Calculated properties

Formula & Space group & Case & Method & Result \\
\hline
anatase-type tin dioxide & I4$_{1}$/amd, #141 & uniaxial strain ε = +2% along [001] & DFT-LDA & E$_{strained}$ − E$_{unstrained}$ 2.059 meV per atom; uniaxial normal stress (compression negative) 2.646 GPa \\
YZrFe$_{4}$ & F$\bar{4}$3m, #216 & - & PET-OMat-S (machine-learned potential) & formation energy from the elements -0.15 eV per atom \\
Ca$_{3}$SnO & Pm$\bar{3}$m, #221 & at the lattice parameters of Sr$_{3}$SnO & MACE-MPA-0 (machine-learned potential) & longitudinal sound speed in the polycrystalline material 4.371 km s⁻¹; transverse wave speed c$_{T}$ in a polycrystalline solid 2.906 km s⁻¹; Debye temperature derived from elastic moduli 313.5 K \\
Ge$_{2}$SiN$_{4}$ & P2$_{1}$/m, #11 & +0.8% isotropic strain within the (001) plane & PET-OMAD-S+D3(BJ) (machine-learned potential) & cell volume per atom 11.7 Å^3/atom \\